Simulation summary

DD-PBE0 on HSE06 geometries gives substitutional osmium on the indium site in bixbyite indium oxide (charge +2, spin 3/2, on the In site with 6 O at a mean 2.18 Å, about S6 symmetry, nucleus: In with 6 O at 2.11 to 2.24 Å, 3.86 Å from the atom with the most spin, mean of 6 alike) (remark: the isotropic part lacks core polarization) an isotropic ¹¹⁵In hyperfine coupling a of 9.31 MHz and an axial ¹¹⁵In hyperfine coupling b (A∥ = a + 2b) of 0.79 MHz.